Calculated properties

- anion-site Se-doped (8.33%) layered hexagonal Zn0.67Mg0.33O, constrained flat, σ = 0, single SQS configuration, Zn32Mg16O44Se4: PBEsol (remark: the same calculation in HSE06 missed its lab check) calculated bandgap (counting any defect levels) 1.18 eV
- α-quartz SiO2(0001) with 9.7 geminal silanols per nm², etch step (*O)SiF3 + PF3(g) → *OPF2 + SiF4(g) (PF3 breaking the last Si-O back bond; once the site has reacted with 1 HF), 1.44 nm² cell: HSE06-D3(BJ)//r2SCAN+rVV10 (remark: r2SCAN+rVV10 missed its lab check on barriers) activation energy Ea with respect to the adsorbed reactant state 2.57 eV, TS energy relative to isolated reactants 2.38 eV, Ea,rev (from adsorbed products) 2.28 eV, largest forward energy span between any two states of the reaction profile, including desorption 2.57 eV
- monoclinic HfO2, F–Nb defect pair (F_i–Nb_Hf), charge -1, spin 1/2, about C1 symmetry, nucleus: F with 2 Hf at 2.14 to 2.25 Å, 4 O at 2.26 to 2.46 Å and 1 Nb at 2.50 Å, part of the defect, 2.5 Å from the atom with the most spin: DD-PBE0 on HSE06 geometries Fermi contact hyperfine constant for ¹⁹F 5.13 MHz, ¹⁹F dipolar hyperfine coupling T (A∥ = A_iso + 2T) 5.24 MHz, N↑ − N↓ in the atom's Voronoi cell 0.011 electrons
- alpha-Al2O3 (R-3c), Rh on Al's site, charge -3, spin 1/2, about C1 symmetry, nucleus: Rh with 3 O at 2.05 to 2.12 Å and 1 Al at 2.29 Å, part of the defect and with the most spin: DD-PBE0 on HSE06 geometries (remark: transition-metal guests' couplings missed their lab check; this charge is never the stable one; the orbital term is left out, and may be large) Fermi contact hyperfine coupling of ¹⁰³Rh 92.3 MHz, anisotropic ¹⁰³Rh hyperfine constant b (A∥ = a + 2b) 24.3 MHz
- Cl adsorbed on clean Ru(10-10), coverage 6.5 nm⁻², reaction Cl(g) → Cl(surface), 0.92 nm^2 surface supercell: r2SCAN+rVV10 (remark: this method missed its lab check; r2SCAN+rVV10's magnetism here may be an artefact) cumulative average reaction energy up to this coverage, starting from zero -3.99 eV
- lutetium-doped HfO2, antipolar orthorhombic phase (Pbca), 6.25% of cation sites doped, 1.56% of oxygen sites vacant as compensation, polar-phase (111) in-plane lattice, ε∥ = +2%, this phase in its lowest-energy epitaxial orientation, single quasirandom Hf30Lu2O63 supercell: r2SCAN (remark: not checked against measurements) smallest pseudocubic lattice constant 5.070 Å, intermediate pseudo-cubic cell parameter 5.129 Å, longest pseudocubic lattice parameter 5.277 Å
- hydroxylated monoclinic ZrO2(001), with 7.5 bridging OH per nm², after replacing 5.6 OH per nm² by F, 1.07 nm² cell: r2SCAN+rVV10 (remark: from a provisional projection) arithmetic mean of the F-Zr ICOHP over added F atoms bonded to 2 Zr -3.58 eV, ICOBI bond index of the F–Zr bonds, averaged over added F with Zr coordination number 2 0.39
- diamond cubic Si (Fd-3m), As on Si's site next to interstitial F, net spin 0 μB at charge +2 and 1 μB at charge +1: r2SCAN (remark: one charge is never the lowest (negative U); the pair isn't bound at some charges; from an extrapolated curve; such barriers missed their lab check, and real ones can be far lower) Marcus electron-capture barrier, q = +2 0.12 eV, Marcus hole-capture barrier, q = +1 0.15 eV
- gaseous GaCl3(OMe2), name: trichloro(dimethyl ether)gallium: binary-encounter-Bethe (BEB) theory on G0W0 levels//ωB97X-D3(BJ) (remark: this method missed its lab check) maximum total electron ionization cross section σ_max 20.1 Å²
- amorphous In-Ga oxide (In:Ga = 2:1), O atom (neighbours In at 2.11 Å (which has 5 O), In at 2.12 Å (6 O), In at 2.29 Å (5 O), In at 2.57 Å (6 O); 2.57 Å from the defect) at an O vacancy (charge 0; the missing O was bonded to 3 In; nearest metals In at 1.6 Å, In at 1.9 Å, In at 2.3 Å, In at 3.3 Å and In at 3.5 Å), 1 eV broadening, energy scale calibrated to ZnO's measured peak: LAK with a full core hole on r2SCAN geometries (remark: not checked against measurements; a learned potential made the glass) O K-edge absorption intensity at the top of peak 1 of 4 (as a cross section) 0.97 Mb, cross section at the 2nd of 4 maxima in the O K-edge NEXAFS 0.78 Mb, σ_abs at the 3rd of 4 O K-edge peaks 0.73 Mb, O K-edge absorption cross section at the 4th of 4 peaks 0.52 Mb
- β-Ga2O3 (#12), substitutional W on the Ga site (W_Ga), octahedral Ga site, charge state +2, 1 unpaired electron, no free-carrier scattering, 1×10²⁰ cm⁻³, axes b < c < a: HSE06 (partly with r2SCAN force constants) + T-matrix and Boltzmann transport (remark: the same calculation in r2SCAN missed its lab check on dopants that give free carriers; the defect's scattering is probably a little low; leaves out scattering by the defect's spin or reorientation) lattice thermal conductivity κ_lat in the [100] direction at room temperature 10.0 W/m·K, lattice contribution to the thermal conductivity along [010] at room temperature 15.5 W/m·K, lattice thermal conductivity κL along c* at room temperature 13.2 W/m·K
- 4H-SiC, vacancy–N defect pair (V_C–N_C), one C(h) and one C(k) site, total magnetic moment 0 μB in charge state +1 and 1 μB in charge state 0, metastable configuration for charge 0: HISS offset ΔQ of the potential energy curve minima for charge states +1 and 0 2.59 amu^½ Å, maximum ionic displacement between the +1 and 0 charge states 0.32 Å
- InP, substitutional Ru on the In site (Ru_In), M_tot = 1 μ_B at q = 0, M_tot = 2 μ_B at q = -1: HISS (remark: this method missed its lab check) (0/1-) level relative to the valence band maximum 1.31 eV, (0/1-) level's depth below the conduction band minimum 0.41 eV
- HfSiO4 (I41/amd), F on O's site next to F on O's site, charge +1, spin 1/2, about C2 symmetry, nucleus: F with 1 Si at 1.79 Å and 2 Hf at 2.22 to 2.35 Å, part of the defect, 1.79 Å from the atom with the most spin, mean of 2 alike: r2SCAN on HSE06 geometries (remark: this charge is never the stable one; in a test radical the isotropic part was over 25% off the all-electron value) Fermi contact hyperfine constant for ¹⁹F 946 MHz, ¹⁹F dipolar hyperfine coupling T (A∥ = A_iso + 2T) 151 MHz
- O vacancy near an interface of the ZrO2/SiO2/Si(001) stack, d = 4.7 Å on the amorphous ZrO2 side of interface 3 (second SiO2/ZrO2 interface), coordinated by 3 Zr: r2SCAN (remark: one site in one model; a metastable level in HSE06; the glass itself may hold the carrier; the same calculation in HSE06 missed its lab check) Et − Ev (+1/0), Si 0.32 eV
- AlSb (#216), interstitial Zn at the core of the 30° Shockley partial dislocation with Sb core atoms, Burgers vector 1/6⟨112⟩, line along ⟨110⟩, glide plane (111), core structure: glide set, with its core atoms paired along the line, one defect per 17.5 Å of line: r2SCAN (remark: this method missed its lab check in Si) segregation energy to the dislocation for charge state 0, sign chosen so that positive means attraction 1.41 eV